Computed values

Q: What does DFT-r2SCAN give for Lu$_{2}$RuC$_{2}$ (Pnma)?
A: The volume is 14.9 A^3/atom.

Q: What does DFT-r2SCAN give for NaTaWO$_{6}$ (R3)?
A: The volume is 14.3 A^3/atom.